r2SCAN+rVV10 predicts that a wurtzite-type Al0.67Sc0.33N(0001) capacitor with Ti-terminated TiN(111) electrodes at zero bias (8 cation planes thick, ordered alloy with zigzag chains of the rarer cation, rock-salt TiN strained to fit the film, abrupt single-domain model, with Sc in place of all the outermost cations at its top interface, polarized away from the top interface) (remark: not checked against measurements; the electrode is strained by up to 5.6%; carriers spilled into the film in r2SCAN+rVV10, so barriers and fields reflect a pinned band edge, not the interface) has an out-of-plane zero-field polarization of the structure in the film's middle (counted from the layered hexagonal structure) of 118.6 μC/cm² and an electric displacement field in the film's middle of 125.9 μC/cm².
r2SCAN ΔSCF on r2SCAN+rVV10 geometries predicts that an F atom (in CHF2; bonded to C; accepting an H bond from N; one of 2 alike) of reacted CF2 (turned into CHF2 (with H from the slab, on N)) on Si(100)-(2×1), with one NH2 and one H on each dimer, and every NH2 on the same side of the row (coverage 0.85 per nm²) (remark: other products may be lower) has a core-level F 1s binding energy (from the vacuum level of the adsorbate-free surface, calibrated to one measured line) of 691.04 eV.
rev-vdW-DF2//r2SCAN+rVV10 gives the reaction PH2C(CH3)3(g) → PHC(CH3)3* + H* (dissociative adsorption; PHC(CH3)3 goes to the Al atom and H to the Sb atom) at two bonded surface atoms (bare Al and bare Sb) on AlSb(110) surface without adsorbates (1.61 nm² surface cell) (remark: not checked against measurements) an adsorption energy before reaction (negative if bound) of -1.20 eV and a reaction energy (from the separated reactants to the product) of -0.32 eV.
RPBE gives molybdenum carbide (Mo2C) (space group Pbcn) (ζ-Fe2N structure, a < c < b, shear along [001] on (100), remaining stresses relaxed to zero) (remark: the same calculation in r2SCAN missed its lab check) an ideal shear strength (first peak of the true stress) of 20.2 GPa.
r2SCAN ΔSCF on r2SCAN+rVV10 geometries predicts that an I atom (in I3Si; bonded to Si) of reacted SiI4 (split into I3Si (on Hf and O) and I (on Hf)) on bare (-111) surface of monoclinic HfO2 (adsorption density 0.76 nm⁻²) (remark: not checked against measurements; other products may be lower) has a core-level I 3d5/2 binding-energy shift (relative to I bonded to Si in gaseous SiI4) of -0.59 eV, an initial-state part of the I 3d5/2 shift (relative to I bonded to Si in gaseous SiI4) of 0.23 eV and a final-state (screening) part of the I 3d5/2 shift (relative to I bonded to Si in gaseous SiI4) of -0.82 eV.
harmonic transition-state theory on RPBE//rev-vdW-DF2 predicts that the reaction Ru(C6H6)(chd)* → Ru(cyclo[CH2CHCHCHCHCH])(C6H6)* + H* on Ru(10-15) precovered with 5.9 NH per nm² (1.69 nm² cell, chd: 1,3-cyclohexadiene) (remark: the barrier may be far too high, as the path may not begin at the reactant's lowest pose; the layer rearranges into a higher form than its reference, and a lower one may exist; the search may have missed a lower arrangement of the layer; DFT didn't follow the whole path; may be too fast, as any rise to the separated fragments isn't counted) has a log10 of the reaction probability per collision from the gas (300 °C, if the layer doesn't block it) of -23.5.
B2GP-PLYP-D3(BJ)//ωB97X-D3(BJ) gives the gas-phase dissociative ionization e⁻ + TeH(SMe) → TeH + SMe⁺ (rearranged) + 2 e⁻ (remark: not checked against measurements) a thermochemical threshold energy at 0 K of 9.93 eV.
r²SCAN gives Ar at the Σ19 (116) symmetric tilt grain boundary about [1-10] in bcc Mo (one solute per 0.61 nm² of boundary area) (remark: not checked against measurements) a free-surface segregation energy from a substitutional site in bulk Mo (negative if bound) (solute left where the cleavage finds it) of -7.23 eV.